Simulation summary

With optB88-vdW, we obtain for Ni₇Sn₂Si₂ (P3m1) (4/4 SL) a density of states within about 0.4 eV of the Fermi energy of 0.563 states/eV per atom. Calculations on LaNiC2 (Amm2) with PET-OMat-S (machine-learned potential) yield a ΔHf of -0.32 eV per atom. With PBE, we obtain for ordered Mo₀.₅W₀.₅N (P3m1) (4/4 SL) a ΔHf of -0.29 eV per atom. With MACE-MPA-0 (machine-learned potential), we obtain for ordered W₀.₇₅Mo₀.₂₅ (P4₂/mmc) a ΔHf of 0.13 eV per atom.